Calculated properties

BiLi<sub>3</sub>O<sub>4</sub> (Fmmm) by mBJ → median energy of the optical transitions 6.548 eV
CuAu<sub>2</sub>Sc<sub>3</sub> (P-3m1), Hf substitutional on Sc (next to 4 Au and 4 Cu), doped with 16.7% hafnium by DFT (LDA) → density of states within about 0.4 eV of the Fermi level 0.909 states/eV per atom
GaZnNb(001) surface (P4/nmm), 13.6-Å-thick slab by HISS → calculated band gap 0.0 eV
Ca2Pt2Sn (C2/m), As substituting for Sn, 1 in 6 by rev-vdW-DF2 (remark: doubtful: it includes the strain energy of another functional's geometry) → substitution energy -0.4 eV
hexagonal NbWMo$_{2}$Te$_{8}$ (P$\bar{6}$m2) by rVV10 → density of states within about 0.4 eV of the Fermi level 0.342 states/eV per atom
β-Al<sub>9</sub>Mn<sub>3</sub>Si, Zn substitutional on Al (13-fold site), 1 out of 18 by SOGGA11 (remark: doubtful) → net spin moment of the cell 0.003 μB, largest spin moment on one atom 0.002 μB
Al<sub>2</sub>Co<sub>3</sub>Ti(010) surface (Cmmm), 18.3-Å-thick slab by DFT (PBEsol) → magnetic moment 0.0 μB/atom
Ni<sub>2</sub>Hf<sub>3</sub>Si<sub>4</sub> (C2/m), Al substitutional on Si (3-fold site), 1 out of 12 by r2SCAN+rVV10 → substitution energy 0.6 eV
Mn<sub>13</sub>Si<sub>3</sub> (Pm-3m) by DFT (PBEsol) → density of states within about 0.4 eV of the Fermi level 1.112 states/eV per atom, spin polarisation near the Fermi level 33.72 %, largest spin moment on one atom 2.082 μB
Sn<sub>2</sub>MgO<sub>5</sub> (Cmc2<sub>1</sub>), neutral O monovacancy (site 3 of 5), 32-site supercell, all Δμ = 0 relative to the elemental phases by DFT (r2SCAN) → formation energy 4.4 eV
Pd<sub>4</sub>InSb<sub>3</sub>(010) surface (Imm2), 5.6-Å-thick slab by MS-B86bl → work function 4.6 eV
TiMg(101) surface (P4/nmm), 13.7-Å-thick slab by EAM (force field) → surface energy 0.9 J/m2